First-principles data

formula, space group, case, theory, remark, result
Li2RhGa, F-43m, -, DFT (LDA), -, density of states within about 0.2 eV of the Fermi level 0.319 states/eV per atom; mean Fermi velocity 7.937 10⁵ m/s
hexagonal close-packed Y, -, -, SCAN, -, density of states within about 0.2 eV of the Fermi level 1.881 states/eV per atom; mean Fermi velocity 2.760 10⁵ m/s
IrCuAl3, P3m1, -, DFT (r2SCAN), -, density of states within about 0.2 eV of the Fermi level 0.189 states/eV per atom; shear modulus (Hill average) 85.33 GPa; Young's modulus (Hill average) 214.0 GPa; elastic constant C11 251.3 GPa; elastic constant C12 93.54 GPa; elastic constant C13 72.19 GPa
LiNi2Sn, Fm-3m, -, DFT (LDA), -, density of states within about 0.2 eV of the Fermi level 0.569 states/eV per atom; mean Fermi velocity 5.664 10⁵ m/s
NbRu2Al, Fm-3m, at 9 GPa, AM05, -, density of states within about 0.2 eV of the Fermi level 0.091 states/eV per atom
gamma TiAl, -, +1.5% isotropic strain within the (001) plane, optB88-vdW, -, "density of states within about 0.2 eV of the Fermi level 0.913 states/eV per atom; mean Fermi velocity 3.622 10⁵ m/s; Drude plasma energy (mean over directions) 4.731 eV; Drude plasma energy (in the basal plane) 4.937 eV; Drude plasma energy (along c) 4.289 eV; resistivity times mean free path, ρλ (mean over directions) 9.022 10⁻¹⁶ Ω m²"
NiTe, P63/mmc, in the PdTe lattice, DFT-PBE, doubtful, density of states within about 0.2 eV of the Fermi level 0.800 states/eV per atom
Ta2WN3, P-6, -, DFT-PBEsol, -, density of states within about 0.2 eV of the Fermi level 0.370 states/eV per atom; shear modulus (Hill average) 142.2 GPa; Young's modulus (Hill average) 373.6 GPa; elastic constant C11 485.6 GPa; elastic constant C12 270.5 GPa; elastic constant C13 220.4 GPa
ZrS, P4/nmm, +2.25% shear strain between [100] and [001], DFT (r2SCAN), "doubtful: the cells may differ in a second way, such as a distortion that only some of them made, so their differences needn't come from the stated change", "density of states within about 0.2 eV of the Fermi level 0.503 states/eV per atom; mean Fermi velocity 4.669 10⁵ m/s; Drude plasma energy (mean over directions) 4.743 eV; resistivity times mean free path, ρλ (mean over directions) 13.37 10⁻¹⁶ Ω m²; energy relative to the unstrained cell -4.431 meV/atom; shear stress -0.448 GPa"
AgCuRu, P3m1, -, WC, -, density of states within about 0.2 eV of the Fermi level 0.946 states/eV per atom; mean Fermi velocity 3.953 10⁵ m/s
RhCuAl2, Fm-3m, -, DFT-PBEsol, -, density of states within about 0.2 eV of the Fermi level 0.351 states/eV per atom; mean Fermi velocity 8.470 10⁵ m/s; shear modulus (Hill average) 55.27 GPa; Young's modulus (Hill average) 149.6 GPa; elastic constant C11 197.5 GPa; elastic constant C12 156.6 GPa
NiAs-type SnCu, P63/mmc, -2% uniaxial deformation along [0001], DFT-PBE, -, density of states within about 0.2 eV of the Fermi level 0.321 states/eV per atom; mean Fermi velocity 11.76 10⁵ m/s